Calculated properties

At the HSE06 on r2SCAN+rVV10 geometries level, Ca and Ti co-doped wurtzite AlN (8.33% and 8.33% of cation sites, respectively) ((0001) film, 0% biaxial strain, Al40Ca4Ti4N48 SQS cell, homogeneous polarization switching via the h-BN-like structure) shows a calculated VBM–CBM gap (at the transition state) of 2.1 eV.

According to HSE06 on r2SCAN+rVV10 geometries, polar orthorhombic (Pca21) ZrO2 with Sc on 6.25% of the cation sites and H on 3.12% of the anion sites (0 GPa, one Zr30Sc2O62H2 quasirandom supercell, lowest of the unconstrained ferroelectric switching paths found, 32 formula units) has a calculated VBM–CBM gap (at the transition state) of 5.5 eV.

According to HSE06 on r2SCAN+rVV10 geometries, aluminum and tantalum co-doped Hf0.5Zr0.5O2, antipolar orthorhombic phase (Pbca), at 6.25% and 6.25% of cation sites, respectively (polar-phase (001) in-plane lattice, ε∥ = -2%, this phase in its lowest-energy epitaxial orientation, single quasirandom Hf14Zr14Al2Ta2O64 supercell) (remark: not checked against measurements) has a calculated VBM–CBM gap (counting any defect levels) of 5.2 eV.

At the HSE level, HfO2 in the monoclinic P21/c phase, anion-doped with S on 6.25% of anion sites (supercell of Hf32O60S4, σij = 0 for all components) (remark: not checked against measurements) shows a calculated VBM–CBM gap (counting any defect levels) of 3.8 eV.

According to HSE06 on r2SCAN+rVV10 geometries, scandium-doped wurtzite Zn0.67Mg0.33O (8.33% of the cation sites) with 4.17% compensating cation vacancies (stress-free, single Zn26Mg16Sc4O48 special quasirandom structure, collective polarization reversal through the hexagonal-BN-like intermediate) has a calculated VBM–CBM gap (at the transition state) of 3.2 eV.

At the HSE06 on r2SCAN+rVV10 geometries level, layered hexagonal (held flat) Zn0.67Mg0.33O with Ca on 16.7% of the cation sites (stress-free, one quasi-random Zn24Mg16Ca8O48 cell) (remark: this method missed its lab check) shows a calculated VBM–CBM gap (counting any defect levels) of 3.4 eV.

According to HSE06 on r2SCAN+rVV10 geometries, Ga and Gd co-doped wurtzite AlN (8.33% and 8.33% of cation sites, respectively) (relaxed lattice parameters and positions (zero stress), one Al40Ga4Gd4N48 SQS, no configurational averaging) (remark: this method missed its lab check; 4f levels left out) has a calculated VBM–CBM gap (counting any defect levels) of 4.5 eV.

At the HSE06 on r2SCAN+rVV10 geometries level, Ca and Si co-doped wurtzite GaN (8.33% and 8.33% of cation sites, respectively) ((0001) epitaxial film, 0% biaxial strain, alloy modeled by one Ga40Ca4Si4N48 SQS, polarization reversal of 48 formula units along the lowest path found without constraints) shows a calculated VBM–CBM gap (at the transition state) of 2.9 eV.

According to r2SCAN+rVV10, an antiparallel bilayer of H-WTe2 on ZrS2 in AbC BaB stacking (stacking listed bottom to top, anions in uppercase, layers strained to a common in-plane lattice constant) (remark: not checked against measurements; rough, as the gap is nearly or fully closed; a negative gap means that bands overlap) has a calculated VBM–CBM gap of 0.0 eV.

At the HSE06 on r2SCAN+rVV10 geometries level, Ga-doped polar orthorhombic ZrO2 (Pca2₁) with Ga on 6.25% of cation sites and charge-compensating vacancies on 1.56% of O sites (film orientation (001), biaxial strain -3%, one Zr30Ga2O63 SQS, switching path: uniform, via tetragonal) shows a calculated VBM–CBM gap (at the transition state) of 5.2 eV.

According to r2SCAN+rVV10, layered hexagonal (held flat) AlN with Mg on 25% of the cation sites and Hf on 25% of the cation sites, with the dopants filling adjacent basal planes in turn (supercell of Al24Mg12Hf12N48, σij = 0 for all components) (remark: the same calculation in HSE06 missed its lab check) has a calculated VBM–CBM gap (counting any defect levels) of 2.4 eV.

At the DD-PBE0 on r2SCAN+rVV10 geometries level, perovskite BaTiO3 with 4 Ba replaced by Pb in a supercell of 8 formula units (SQS, no configurational averaging, zero stress, space group: P42mc) (remark: not checked against measurements) shows a calculated VBM–CBM gap of 3.1 eV.

At the LDA level, zirconium-doped wurtzite Al0.75Sc0.25N (6.25% of the cation sites) with 2.08% compensating cation vacancies ((0001) film, +3% biaxial strain, one Al32Sc12Zr3N48 SQS) (remark: the same calculation in HSE06 missed its lab check) shows a calculated VBM–CBM gap (counting any defect levels) of 2.1 eV.

According to LDA, monoclinic (P21/c) Hf0.5Zr0.5O2 with Mg on 6.25% of the cation sites and Nb on 12.5% of the cation sites (stress-free, one quasi-random Hf13Zr13Nb4Mg2O64 cell) (remark: not checked against measurements) has a calculated VBM–CBM gap (counting any defect levels) of 3.1 eV.

At the HSE06 on r2SCAN+rVV10 geometries level, Ba- and Nb-codoped o-HfO2 (Pca2₁), Ba at 6.25% and Nb at 12.5% of the cation sublattice (fully relaxed at zero stress, one Hf26Nb4Ba2O64 special quasirandom structure, uniform switching path that exchanges the polar and spacer layers) shows a calculated VBM–CBM gap (at the transition state) of 4.2 eV.

According to rev-vdW-DF2, a bilayer of GaSe-type Ga2SeTe (Se-Ga-Ga-Te from the bottom) on SnSe2 in AbC BccB stacking (stacking listed bottom to top, anions in uppercase, layers strained to a common in-plane lattice constant) (remark: not checked against measurements; rough, as the gap is nearly or fully closed) has a calculated VBM–CBM gap of 0.0 eV.